bare (0001) surface of α-Al2O3, surface Al atom (bonded to 3 O, and to O of the adsorbate; 0.5 Å above the adsorbate-free surface's top heavy atom) beside intact adsorbed CO2, areal coverage of 0.73 per square nanometer / r²SCAN ΔSCF on r²SCAN+rVV10 geometries / Al 2p3/2 core-level shift with respect to the substrate line 0.95 eV / initial-state term of ΔEB(Al 2p3/2) relative to the substrate line 0.48 eV / final-state contribution to the Al 2p3/2 core-level shift relative to the substrate peak 0.47 eV